Calculated properties

Calculations on MgCdTe₂ (P4̄m2) with HSE06 yield a net magnetic moment μ of 0.0 μ_B/atom.
With r2SCAN, we obtain for SrCdCl₄ (I4₁/a) a net magnetic moment μ of 0.0 μ_B/atom.
With r2SCAN+rVV10, we obtain for Li₂TeO₄ (P2₁/c) a net magnetic moment μ of 0.0 μ_B/atom.
Calculations on spinel Y₂MgTe₄ with HSE06 yield a net magnetic moment μ of 0.0 μ_B/atom.
Calculations on Ti2WGe2 (P4/mbm) with r2SCAN yield a net magnetic moment μ of 0.0 μ_B/atom.
With r2SCAN, we obtain for NaTa₃N₅ (Cmcm) a net magnetic moment μ of 0.0 μ_B/atom.
With r2SCAN, we obtain for PdAg₇ (Fm3̄m) a net magnetic moment μ of 0.0 μ_B/atom.
With r2SCAN+rVV10, we obtain for LiZn₂InS₄ (I4̄2m) a net magnetic moment μ of 0.0 μ_B/atom.
With HSE06+D3, we obtain for LaTeCl (P4/nmm) a net magnetic moment μ of 0.0 μ_B/atom.
With r2SCAN, we obtain for MgSbO₃ (R3) a net magnetic moment μ of 0.0 μ_B/atom.
Calculations on Zr₅As₂Te₄ (R3̄m) with r2SCAN yield a net magnetic moment μ of 0.0 μ_B/atom.
With HSE06, we obtain for AgCNTe (R3m) a net magnetic moment μ of 0.0 μ_B/atom.
With r2SCAN+rVV10, we obtain for Ba₃LaO₄ (C2/m) a net magnetic moment μ of 0.0 μ_B/atom.
With r2SCAN, we obtain for CaLaGe₃ (Fmmm) a net magnetic moment μ of 0.0 μ_B/atom.
With r2SCAN, we obtain for Li2CuSb (F-43m) a net magnetic moment μ of 0.0 μ_B/atom.
With r2SCAN, we obtain for TaGe (Pnma) a net magnetic moment μ of 0.0 μ_B/atom.